the reaction HBr* → Br* + H* on Mo(110) precovered with 3.6 Br per nm², 1.12 nm² cell | harmonic transition-state theory on RPBE//rev-vdW-DF2 (remark: any barrier to entering the layer is left out; the saddle is mainly another motion than the bond's breaking) | log10 of the reaction probability per collision from the gas (300 °C, if the layer doesn't block it): -3.7